First-principles data

| formula | symmetry | functional | remark | result |
|---|---|---|---|---|
| Magnéli phase Ti7O13 | - | r²SCAN+rVV10//rev-vdW-DF2 | not checked against measurements; has imaginary modes; open d shells are described poorly without a U | ΔG_f(200 °C) from Ti(s) and O2(g, 1 bar), harmonic approximation -3.058 eV atom⁻¹; ΔG_f(300 °C) from Ti(s) and O2(g, 1 bar), harmonic approximation -2.998 eV atom⁻¹; ΔG_f(400 °C) from Ti(s) and O2(g, 1 bar), harmonic approximation -2.939 eV atom⁻¹ |
| alpha-ZnP2 | - | r²SCAN+rVV10//rev-vdW-DF2 | not checked against measurements | harmonic Gibbs free energy of formation at 200 °C from solid Zn and black phosphorus -0.292 eV atom⁻¹; harmonic Gibbs free energy of formation at 300 °C from solid Zn and black phosphorus -0.288 eV atom⁻¹; harmonic Gibbs free energy of formation at 400 °C from solid Zn and black phosphorus -0.283 eV atom⁻¹ |
| Al13 Ru4 | C2/m, #12 | rev-vdW-DF2 | not checked against measurements | G_f at 200 °C (harmonic phonon calculation) -0.488 eV atom⁻¹; G_f at 300 °C (harmonic phonon calculation) -0.485 eV atom⁻¹; G_f at 400 °C (harmonic phonon calculation) -0.482 eV atom⁻¹ |
| cubic Hf3N4 | - | optB88-vdW//rev-vdW-DF2 | not checked against measurements | ΔG_f(200 °C) from Hf(s) and N2(g, 1 bar), harmonic approximation -1.490 eV atom⁻¹; ΔG_f(300 °C) from Hf(s) and N2(g, 1 bar), harmonic approximation -1.436 eV atom⁻¹; ΔG_f(400 °C) from Hf(s) and N2(g, 1 bar), harmonic approximation -1.382 eV atom⁻¹ |
| β-Ta2H | - | optB88-vdW//rev-vdW-DF2 | not checked against measurements | ΔG_f(200 °C) from Ta(s) and H2(g, 1 bar), harmonic approximation -0.002 eV atom⁻¹; ΔG_f(300 °C) from Ta(s) and H2(g, 1 bar), harmonic approximation 0.025 eV atom⁻¹; ΔG_f(400 °C) from Ta(s) and H2(g, 1 bar), harmonic approximation 0.052 eV atom⁻¹ |
| rock salt VC | - | optB88-vdW//rev-vdW-DF2 | not checked against measurements | G_f at 200 °C (harmonic phonon calculation) -0.510 eV atom⁻¹; G_f at 300 °C (harmonic phonon calculation) -0.507 eV atom⁻¹; G_f at 400 °C (harmonic phonon calculation) -0.505 eV atom⁻¹ |
| triclinic WO3 | P-1 | rev-vdW-DF2 | not checked against measurements; has imaginary modes | ΔG_f(200 °C) from W(s) and O2(g, 1 bar), harmonic approximation -1.939 eV atom⁻¹; ΔG_f(300 °C) from W(s) and O2(g, 1 bar), harmonic approximation -1.873 eV atom⁻¹; ΔG_f(400 °C) from W(s) and O2(g, 1 bar), harmonic approximation -1.807 eV atom⁻¹ |
| Mo3 P1 | I-42m, #121 | optB88-vdW//rev-vdW-DF2 | not checked against measurements | harmonic Gibbs free energy of formation at 200 °C from solid Mo and black phosphorus -0.311 eV atom⁻¹; harmonic Gibbs free energy of formation at 300 °C from solid Mo and black phosphorus -0.311 eV atom⁻¹; harmonic Gibbs free energy of formation at 400 °C from solid Mo and black phosphorus -0.311 eV atom⁻¹ |
| Fe2P-type Ni2P | - | RPBE//rev-vdW-DF2 | not checked against measurements | harmonic Gibbs free energy of formation at 200 °C from solid Ni and black phosphorus -0.476 eV atom⁻¹; harmonic Gibbs free energy of formation at 300 °C from solid Ni and black phosphorus -0.479 eV atom⁻¹; harmonic Gibbs free energy of formation at 400 °C from solid Ni and black phosphorus -0.482 eV atom⁻¹ |
| Br3 Mo1 O1 | P21/c, #14 | RPBE//rev-vdW-DF2 | not checked against measurements; open d shells are described poorly without a U | harmonic free energy of formation at 200 °C from solid Mo and O2 gas at 1 bar and Br2 gas at 1 bar -0.563 eV atom⁻¹; harmonic free energy of formation at 300 °C from solid Mo and O2 gas at 1 bar and Br2 gas at 1 bar -0.500 eV atom⁻¹; harmonic free energy of formation at 400 °C from solid Mo and O2 gas at 1 bar and Br2 gas at 1 bar -0.438 eV atom⁻¹ |
| AlB2-type TiB2 | P6/mmm, #191 | optB88-vdW//rev-vdW-DF2 | not checked against measurements | G_f at 200 °C (harmonic phonon calculation) -1.035 eV atom⁻¹; G_f at 300 °C (harmonic phonon calculation) -1.031 eV atom⁻¹; G_f at 400 °C (harmonic phonon calculation) -1.026 eV atom⁻¹ |
| WOCl4 | I4 | optB88-vdW//rev-vdW-DF2 | not checked against measurements; has imaginary modes | harmonic free energy of formation at 200 °C from solid W and O2 gas at 1 bar and Cl2 gas at 1 bar -1.114 eV atom⁻¹; harmonic free energy of formation at 300 °C from solid W and O2 gas at 1 bar and Cl2 gas at 1 bar -1.049 eV atom⁻¹; harmonic free energy of formation at 400 °C from solid W and O2 gas at 1 bar and Cl2 gas at 1 bar -0.985 eV atom⁻¹ |
| rock salt ZrN | - | rev-vdW-DF2 | not checked against measurements | ΔG_f(200 °C) from Zr(s) and N2(g, 1 bar), harmonic approximation -1.690 eV atom⁻¹; ΔG_f(300 °C) from Zr(s) and N2(g, 1 bar), harmonic approximation -1.642 eV atom⁻¹; ΔG_f(400 °C) from Zr(s) and N2(g, 1 bar), harmonic approximation -1.594 eV atom⁻¹ |
| Br3 Ir1 | C2/m, #12 | RPBE//rev-vdW-DF2 | not checked against measurements; has imaginary modes | ΔG_f(200 °C) from Ir(s) and Br2(g, 1 bar), harmonic approximation 0.076 eV atom⁻¹; ΔG_f(300 °C) from Ir(s) and Br2(g, 1 bar), harmonic approximation 0.139 eV atom⁻¹; ΔG_f(400 °C) from Ir(s) and Br2(g, 1 bar), harmonic approximation 0.201 eV atom⁻¹ |
| Cl3 W1 | R-3, #148 | r²SCAN+rVV10//rev-vdW-DF2 | not checked against measurements; has imaginary modes; open d shells are described poorly without a U | ΔG_f(200 °C) from W(s) and Cl2(g, 1 bar), harmonic approximation -0.744 eV atom⁻¹; ΔG_f(300 °C) from W(s) and Cl2(g, 1 bar), harmonic approximation -0.686 eV atom⁻¹; ΔG_f(400 °C) from W(s) and Cl2(g, 1 bar), harmonic approximation -0.629 eV atom⁻¹ |
| F5 Nb1 | C2/m, #12 | RPBE//rev-vdW-DF2 | not checked against measurements; has imaginary modes | ΔG_f(200 °C) from Nb(s) and F2(g, 1 bar), harmonic approximation -2.695 eV atom⁻¹; ΔG_f(300 °C) from Nb(s) and F2(g, 1 bar), harmonic approximation -2.632 eV atom⁻¹; ΔG_f(400 °C) from Nb(s) and F2(g, 1 bar), harmonic approximation -2.570 eV atom⁻¹ |
| Si5 V6 | Ibam, #72 | r²SCAN+rVV10//rev-vdW-DF2 | not checked against measurements | G_f at 200 °C (harmonic phonon calculation) -0.565 eV atom⁻¹; G_f at 300 °C (harmonic phonon calculation) -0.560 eV atom⁻¹; G_f at 400 °C (harmonic phonon calculation) -0.555 eV atom⁻¹ |
| Al3 Ir1 | P63/mmc, #194 | optB88-vdW//rev-vdW-DF2 | not checked against measurements | G_f at 200 °C (harmonic phonon calculation) -0.669 eV atom⁻¹; G_f at 300 °C (harmonic phonon calculation) -0.666 eV atom⁻¹; G_f at 400 °C (harmonic phonon calculation) -0.663 eV atom⁻¹ |
| δ′-NbN | - | r²SCAN+rVV10//rev-vdW-DF2 | not checked against measurements | ΔG_f(200 °C) from Nb(s) and N2(g, 1 bar), harmonic approximation -1.141 eV atom⁻¹; ΔG_f(300 °C) from Nb(s) and N2(g, 1 bar), harmonic approximation -1.090 eV atom⁻¹; ΔG_f(400 °C) from Nb(s) and N2(g, 1 bar), harmonic approximation -1.038 eV atom⁻¹ |
| V4 Zn5 | I4/mmm, #139 | rev-vdW-DF2 | not checked against measurements | G_f at 200 °C (harmonic phonon calculation) -0.019 eV atom⁻¹; G_f at 300 °C (harmonic phonon calculation) -0.013 eV atom⁻¹; G_f at 400 °C (harmonic phonon calculation) -0.006 eV atom⁻¹ |
| Br4 Hf1 | C2/c, #15 | rev-vdW-DF2 | not checked against measurements; has imaginary modes | ΔG_f(200 °C) from Hf(s) and Br2(g, 1 bar), harmonic approximation -1.333 eV atom⁻¹; ΔG_f(300 °C) from Hf(s) and Br2(g, 1 bar), harmonic approximation -1.273 eV atom⁻¹; ΔG_f(400 °C) from Hf(s) and Br2(g, 1 bar), harmonic approximation -1.213 eV atom⁻¹ |
| rhombohedral VI3 | - | rev-vdW-DF2 | not checked against measurements; open d shells are described poorly without a U | ΔG_f(200 °C) from V(s) and I2(g, 1 bar), harmonic approximation -0.484 eV atom⁻¹; ΔG_f(300 °C) from V(s) and I2(g, 1 bar), harmonic approximation -0.425 eV atom⁻¹; ΔG_f(400 °C) from V(s) and I2(g, 1 bar), harmonic approximation -0.367 eV atom⁻¹ |
| C54 TiSi2 | Fddd, #70 | RPBE//rev-vdW-DF2 | not checked against measurements | G_f at 200 °C (harmonic phonon calculation) -0.514 eV atom⁻¹; G_f at 300 °C (harmonic phonon calculation) -0.512 eV atom⁻¹; G_f at 400 °C (harmonic phonon calculation) -0.510 eV atom⁻¹ |
| antifluorite Ir2P | - | rev-vdW-DF2 | not checked against measurements | harmonic Gibbs free energy of formation at 200 °C from solid Ir and black phosphorus -0.347 eV atom⁻¹; harmonic Gibbs free energy of formation at 300 °C from solid Ir and black phosphorus -0.346 eV atom⁻¹; harmonic Gibbs free energy of formation at 400 °C from solid Ir and black phosphorus -0.345 eV atom⁻¹ |
| TiF3 | Pm-3m | rev-vdW-DF2 | not checked against measurements; open d shells are described poorly without a U | ΔG_f(200 °C) from Ti(s) and F2(g, 1 bar), harmonic approximation -3.125 eV atom⁻¹; ΔG_f(300 °C) from Ti(s) and F2(g, 1 bar), harmonic approximation -3.065 eV atom⁻¹; ΔG_f(400 °C) from Ti(s) and F2(g, 1 bar), harmonic approximation -3.006 eV atom⁻¹ |
| α-PtI4 | - | rev-vdW-DF2 | not checked against measurements | ΔG_f(200 °C) from Pt(s) and I2(g, 1 bar), harmonic approximation -0.118 eV atom⁻¹; ΔG_f(300 °C) from Pt(s) and I2(g, 1 bar), harmonic approximation -0.055 eV atom⁻¹; ΔG_f(400 °C) from Pt(s) and I2(g, 1 bar), harmonic approximation 0.008 eV atom⁻¹ |
| Sc7Cl12 | R-3 | r²SCAN+rVV10//rev-vdW-DF2 | not checked against measurements; has imaginary modes; its phonons are doubtful; open d shells are described poorly without a U; counts from a magnetic state of an element, which rev-vdW-DF2 finds nonmagnetic | ΔG_f(200 °C) from Sc(s) and Cl2(g, 1 bar), harmonic approximation -1.895 eV atom⁻¹; ΔG_f(300 °C) from Sc(s) and Cl2(g, 1 bar), harmonic approximation -1.844 eV atom⁻¹; ΔG_f(400 °C) from Sc(s) and Cl2(g, 1 bar), harmonic approximation -1.793 eV atom⁻¹ |
| F3 Rh1 | R-3c, #167 | RPBE//rev-vdW-DF2 | not checked against measurements | ΔG_f(200 °C) from Rh(s) and F2(g, 1 bar), harmonic approximation -1.081 eV atom⁻¹; ΔG_f(300 °C) from Rh(s) and F2(g, 1 bar), harmonic approximation -1.017 eV atom⁻¹; ΔG_f(400 °C) from Rh(s) and F2(g, 1 bar), harmonic approximation -0.954 eV atom⁻¹ |
| Ni1 P1 | Pbca, #61 | rev-vdW-DF2 | not checked against measurements | harmonic Gibbs free energy of formation at 200 °C from solid Ni and black phosphorus -0.452 eV atom⁻¹; harmonic Gibbs free energy of formation at 300 °C from solid Ni and black phosphorus -0.452 eV atom⁻¹; harmonic Gibbs free energy of formation at 400 °C from solid Ni and black phosphorus -0.451 eV atom⁻¹ |
| P1 Ti1 | P63/mmc, #194 | optB88-vdW//rev-vdW-DF2 | not checked against measurements | harmonic Gibbs free energy of formation at 200 °C from solid Ti and black phosphorus -1.211 eV atom⁻¹; harmonic Gibbs free energy of formation at 300 °C from solid Ti and black phosphorus -1.205 eV atom⁻¹; harmonic Gibbs free energy of formation at 400 °C from solid Ti and black phosphorus -1.199 eV atom⁻¹ |
| zinc blende AlP | - | RPBE//rev-vdW-DF2 | not checked against measurements; has imaginary modes | harmonic Gibbs free energy of formation at 200 °C from solid Al and black phosphorus -0.628 eV atom⁻¹; harmonic Gibbs free energy of formation at 300 °C from solid Al and black phosphorus -0.623 eV atom⁻¹; harmonic Gibbs free energy of formation at 400 °C from solid Al and black phosphorus -0.618 eV atom⁻¹ |
| L12 TiZn3 | Pm-3m | optB88-vdW//rev-vdW-DF2 | not checked against measurements | G_f at 200 °C (harmonic phonon calculation) -0.177 eV atom⁻¹; G_f at 300 °C (harmonic phonon calculation) -0.171 eV atom⁻¹; G_f at 400 °C (harmonic phonon calculation) -0.165 eV atom⁻¹ |